Q: What does r²SCAN+rVV10 give for Ca2Al3Ge (R-3m)?
A: The ΔEf is -0.42 eV atom⁻¹.

Q: What does r²SCAN+rVV10 give for Ta3Te4Se2 (C2/m)?
A: The net magnetization is 0.00 Bohr magnetons per atom.

Q: What does r²SCAN+rVV10 give for Ba4SnS5 (I4, #79)?
A: The computed E_gap is 2.05 eV.

Q: What does isotropic Eliashberg theory in r²SCAN give for ZrAsSe (P4/nmm) (spin-orbit: if heavy)?
A: The isotropic Migdal–Eliashberg critical temperature is 1.7 K.

Q: What does r²SCAN+rVV10 give for the (105) surface of β-BaZn2As2 (I4/mmm)?
A: The surface energy per unit area is 0.70 J/m².

Task: estimate the derived from perturbation theory for the dielectric response (r²SCAN) result for SbAsTe3 (C2/m, #12).
Answer: highest principal index of refraction 6.68 and average transverse effective charge of antimony 6.46 e

Q: What does r²SCAN+rVV10 give for padmaite (BiPdSe)?
A: The compression modulus is 92 GPa.

Q: What does r²SCAN+rVV10 give for Ge2Se3 (R-3m)?
A: The ΔEf is -0.20 eV atom⁻¹.

Task: estimate the DFT-r2SCAN result for ordered Sr0.5Ca0.5O2 (P4/mmm, #123).
Answer: net magnetization 0.00 Bohr magnetons per atom

Q: What does DFT-r2SCAN give for the (11-20) surface of K2BaBi3O9 (P-3m1)?
A: The surface energy per unit area is 1.01 J/m².

Task: estimate the r²SCAN+rVV10 result for Ti4C3S (P63/mmc, #194).
Answer: V/N 11.2 Å³/atom

Task: estimate the DFT-r2SCAN result for LiBa2Fe2N3 (C2/c).
Answer: density 5.26 g/cm3, formation energy ΔEcp relative to the most competing phases -58 meV per atom and cohesive energy 4.32 eV atom⁻¹

Task: estimate the the Bethe-Salpeter equation for an X-ray absorption spectrum (on r²SCAN's bands) result for AgPS (Pnma, #62).
Answer: σ_abs at the first S K-edge XAS peak (BSE) 0.26 Mb

Task: estimate the an optimally tuned hybrid (PBE-based) result for hexagonal Y2O2S (P-3m1).
Answer: tuned short-range Hartree–Fock exchange fraction 33.3 % and spread of the WF selected for tuning 2.20 Å²

Q: What does HSE06 with spin-orbit coupling where it matters, at 300 K give for ZnAl2O4 spinel?
A: The valence-band DOS effective mass md* from HSE06 is 8.29 m_0.

Task: estimate the DFT-r2SCAN result for Na4Zn3S5 (Pnma, #62).
Answer: computed E_gap 2.64 eV

Q: What does DFT-r2SCAN give for CsBiO2 (C2/c)?
A: The r2SCAN-BTE phonon thermal conductivity at 300 K, maximised over all directions is 2.32 W m⁻¹ K⁻¹.

Q: What does r²SCAN+rVV10 give for ZrMnSi (Pnma, #62)?
A: The T_vis (daylight, 10 nm thick film) is 22 %, the plasmonic figure of merit −ε′/ε″ at 633 nm is 0.00, the power reflection coefficient at 633 nm is 51 % and the polarization contrast in reflectance at 633 nm is 9 points.

Q: What does DFT-HSE06 give for Ba2BiH (P4/nmm, #129)?
A: The computed Eg^dir is 1.13 eV and the computed band gap with SOC is 0.56 eV.

Q: What does DFT-r2SCAN give for K2Zn3S4 (Ibam)?
A: The density is 3.26 g/cm3, the formation energy ΔEcp relative to the most competing phases is -4 meV per atom and the cohesive energy is 3.14 eV atom⁻¹.

Q: What does DFT-HSE06 give for calcite-type VBO3 (R-3c)?
A: The computed Eg^dir is 2.90 eV.

Q: What does r²SCAN, from the optical spectrum give for BaMg5Au3 (Cmcm, #63)?
A: The plasma frequency of the Drude term is 4.41 eV.

Task: estimate the isotropic Eliashberg theory in r²SCAN result for Hf2ZrC3 (P-3m1, #164).
Answer: isotropic Migdal–Eliashberg critical temperature 0.0 K

Q: What does r²SCAN, from the optical spectrum give for Co3AlSi5 (Imm2, #44)?
A: The plasma frequency of the Drude term is 5.93 eV.